Calculations on MnPt2Zn8 (space group Immm) with r²SCAN (remark: not the ground state) yield an atomic volume of 14.5 Å³ per atom.
With HISS, we obtain for trigonal ordered NiSe0.5S1.5 (space group P-3m1) a calculated band-gap energy of 0.00 eV.
With GGA-PBEsol, we obtain for orthorhombic OsPuB4 (space group Cmmm) (remark: not the ground state) a lattice constant a of 7.326 Å, a lattice parameter b of 9.385 Å, a unit-cell parameter c of 3.490 Å, a mass per unit volume of 13.22 g/cm³, an avg. NN distance r_NN of 1.981 Å and a minimum distance between any two atoms of 1.741 Å.
With PET-OMat-S (machine-learned potential), we obtain for orthorhombic Ni2Co2Ru3Fe (space group Fmm2) a polycrystalline shear modulus in the Voigt-Reuss-Hill approximation of 104.3 GPa, an E_Hill of 261.5 GPa, an ω_max(Γ) of the simulation cell of 245.4 cm^-1, an enthalpy of mixing ΔH_mix from the Pmmm end members Ru2CoNi and Fe2CoNi of 3.666 meV per atom, a Voigt-Reuss-Hill Poisson ratio ν_VRH of 0.253 and a longitudinal wave speed c_L in a polycrystal of 5.551 km/s.
With HSE, we obtain for a Te dopant on a Se site (Te(Se)) (5-fold site) in triclinic BiBaSe3 (space group P-1) (1 out of 18) a substitutional energy of 0.50 eV.
With r²SCAN, we obtain for a neutral Ga vacancy defect (Vac(Ga)) in tetragonal GaCuSrSi2 (space group I-4m2) (supercell of 25 atoms) a DOS within ~0.4 eV of E_F of 0.248 states/eV per atom.
With vdW-DF2, we obtain for a S dopant on a Sb site (S(Sb)) in orthorhombic ordered AlAs0.75Sb0.25 (space group I2_12_12_1) (1 out of 4) (remark: doubtful) a cell spin magnetic moment of 0.181 Bohr magnetons and a largest on-site spin moment of 0.010 Bohr magnetons.
With HSE, we obtain for a slab model of the (101) surface of La4Ca3 (around 11 Å thick, {771} surface in the parent cubic setting) a calculated band-gap energy of 0.00 eV.
Calculations on trigonal Ba3As2O2Se6 (space group P-3m1) with B3LYP yield an atomic volume of 31.3 Å³ per atom.
With HSE, we obtain for CuAu-type IrNb a DOS within ~0.4 eV of E_F of 0.642 states/eV per atom.
Calculations on a W substitutional (W(Pd)) in palladium (Pd) (1 out of 27) with optB88-vdW yield a DOS within ~0.4 eV of E_F of 1.463 states/eV per atom.
Calculations on a neutral Cd vacancy defect (Vac(Cd)) in trigonal ordered Cd0.25Zn0.75S0.75Se0.25 (space group P3m1) (supercell of 32 atoms) with HSE (remark: doubtful: the moment doesn't fit the electron count, so bands are partly filled on this k-mesh) yield a calculated largest energy gap near the Fermi level of 2.177 eV, a calculated HOMO-LUMO gap of 0.000 eV, a cell spin magnetic moment of 1 Bohr magnetons and a largest on-site spin moment of 0.262 Bohr magnetons.
With HSE, we obtain for tetragonal GaMgSrGe2 (space group I-4m2) a DOS within ~0.4 eV of E_F of 0.285 states/eV per atom.
With MACE-MPA-0 (machine-learned potential), we obtain for monoclinic Al6NiCu5 (space group P2/m) (remark: doubtful: it relaxed to a cell whose proportions differ from the given one's by over 8%) a formation enthalpy of -0.26 eV atom⁻¹.
With HSE, we obtain for a (10-10)-oriented hexagonal NaGeSb surface (space group P6_3mc) (10.4 Å slab) a calculated band-gap energy of 0.00 eV.
Calculations on the (100) surface of In3SbTe2 (space group Immm) (6.5 Å film) with r²SCAN+SOC yield a DOS within ~0.2 eV of E_F of 0.507 states/eV per atom.
Calculations on a slab model of the (101) surface of Zr4Mg3 (~9 Å thick ({771} of the parent cubic lattice), outermost Mg replaced by Li) with HSE yield a DOS within ~0.2 eV of E_F of 0.702 states/eV per atom.
Calculations on O1-nickel(IV) oxide with DFT-LDA yield a calculated largest energy gap near the Fermi level of 0.512 eV and a calculated HOMO-LUMO gap of 0.512 eV.
Calculations on a Hf dopant on a Ta site (Hf(Ta)) (next to 8 Ta) in monoclinic MoTa7 (space group C2/m) (1 out of 28) with rMS-RPBEl (remark: doubtful: it includes the strain energy of another functional's geometry) yield a substitutional energy of 0.43 eV.
With MS-B86bl, we obtain for monoclinic Al2Cu4Sr3 (space group C2/m) a DOS within ~0.4 eV of E_F of 0.498 states/eV per atom.
Calculations on a P dopant on a S site (P(S)) in orthorhombic Mg3S2Se (space group Immm) (1 out of 18) with r²SCAN+D3(BJ)-ATM yield a cell spin magnetic moment of 1 Bohr magnetons and a largest on-site spin moment of 0.410 Bohr magnetons.
With vdW-DF3-opt2, we obtain for rhombohedral InZr2N (space group R-3m) a DOS within ~0.2 eV of E_F of 0.443 states/eV per atom and an average v_F of 3.705 10⁵ m/s.
With HSE, we obtain for a (010)-oriented orthorhombic InMgLiO3 surface (space group Imm2) (4.3 Å slab) a surface energy per unit area of 0.91 J m⁻².
Calculations on tetragonal FeCa4O5 (space group I4/m) with r²SCAN+rVV10 (remark: doubtful: the run may have ended in a false, metastable or unconverged electronic or spin state) yield a DOS within ~0.2 eV of E_F of 0.357 states/eV per atom and a spin polarization near the Fermi level of -100 %.